Simulation summary

InGaZnO4 quenched into the amorphous state at 3 K ps⁻¹, O atom (bonded to 2 In and 1 Ga at 1.85 to 2.21 Å), defect-free, quenched sample 8 by HSE06 on r2SCAN geometries (remark: such values missed their lab check; a learned potential made the glass) => ¹⁷O C_Q 5.89 MHz